compound  system  method  remark  core-level F 1s binding energy (from the Fermi level, calibrated to one measured line) [eV]
O-terminated TiN(111) (1 ML of O on the sites of the next N layer, with H on one third of the O atoms)  F atom (in F4S, which has no bond to the surface; bonded to S; accepting an H bond from O; one of 2 alike) of reacted SF6 (split into F4S (with no bond to the surface) and 2 × F (on Ti)), at a coverage of 1.08/nm²  PBEsol ΔSCF on r²SCAN+rVV10 geometries  its lab check passed, but had no case like this; an idealized termination; other products may be lower; a charge-transfer final state, so the main line may lie higher  685.41